formula, symmetry, method, remark, result
monoclinic LiYBr4, #12, rVV10, -, GH 9.12 GPa; E_VRH 23.42 GPa; νH 0.283
tetragonal Ti3MoWAl, #139, EAM (force field), doubtful: it relaxed to a cell whose proportions differ from the given one's by over 8%, GH 56.60 GPa; E_VRH 150.0 GPa; Γ-point frequency of the computational cell's topmost phonon branch 286.1 cm⁻¹; energy relative to the composition-weighted average of Ti3Mo2Al and Ti3W2Al in their P4/mmm forms 0.251 meV atom⁻¹; νH 0.325; vL (polycrystal) 5.447 km/s
trigonal Cd4SSeTe2, #156, PET-OMAD-S (machine-learned potential), -, GH 14.54 GPa; E_VRH 39.43 GPa; c11 64.82 GPa; c12 37.32 GPa; c13 31.97 GPa; c33 78.37 GPa
tetragonal Cu4MnSe4, #121, PET-OMat-S (machine-learned potential), -, GH 21.69 GPa; E_VRH 58.23 GPa; c11 81.25 GPa; c12 48.56 GPa; c13 52.29 GPa; c33 87.68 GPa
rhombohedral Sr2AuAs, #166, DFT-PBEsol, -, GH 15.93 GPa; E_VRH 40.70 GPa; relative energy E_rel (reference: Fm-3m structure) 98.12 meV atom⁻¹; νH 0.278; vL (polycrystal) 2.929 km/s; isotropic aggregate VS 1.625 km/s
monoclinic AlInGaBAs4, #6, DFT-PBEsol, -, GH 42.87 GPa; E_VRH 108.2 GPa; Γ-point frequency of the computational cell's topmost phonon branch 570.7 cm⁻¹; energy relative to the composition-weighted average of In2GaBAs4 and Al2GaBAs4 in their Pmm2 forms 2.856 meV atom⁻¹; νH 0.262; estimated Vickers hardness (empirical correlation) 6.473 GPa
tetragonal CaRh2Zn2B, #123, PET-OMat-S (machine-learned potential), -, GH 59.21 GPa; E_VRH 150.4 GPa; c11 267.2 GPa; c12 63.50 GPa; c13 50.42 GPa; c33 154.4 GPa
tetragonal Rb5NaO2Te, #123, DFT-PBEsol, -, GH 7.29 GPa; E_VRH 19.37 GPa; c11 33.00 GPa; c12 8.32 GPa; c13 14.48 GPa; c33 28.87 GPa